## Ca6Se5 (C2/m)
HSE06 results
highest zone-centre vibration of the computed cell: 246.7 cm⁻¹

## FeZn3Zr2 (R-3m)
OFR2 results
remark: doubtful: it includes the strain energy of another functional's geometry
energy of formation: -0.25 eV per atom

## La3GdY4Bi4 (C2/m)
GGA-PBEsol results
net moment: 0.61 μB per atom

## AlV (Pmma)
RPA@r2SCAN results
energy relative to the Cmmm structure: 23.76 meV/atom

## Sc5AgSe8 (F-43m)
r²SCAN results
energy of formation: -1.74 eV per atom

## AgAuEu2Mg4 (Amm2)
GGA-PBEsol results
bulk modulus: 44 GPa

## ilmenite-type MgO3Si, +1.5% uniaxial strain along [0001]
r²SCAN results
lowest optical phonon at the zone centre (negative if imaginary): 282.1 cm⁻¹
mean lattice thermal conductivity at 300 K: 23.30 W/(m K)
lattice thermal conductivity across the c axis at 300 K: 25.96 W/(m K)
lattice thermal conductivity along the c axis at 300 K: 17.99 W/(m K)
mean lattice thermal conductivity at 300 K with a single isotope of each element: 23.74 W/(m K)
experiment: unstrained MgO3Si (enstatite, Pbca): thermal conductivity = 4.34 W/(m K) (293 K), thermal conductivity = 4.47 W/(m K) (293 K)

## WMo2Se2Te4 (P3m1), +2% biaxial strain in the (0001) plane
SCAN+rVV10 results
volume: 25.1 Å³ per atom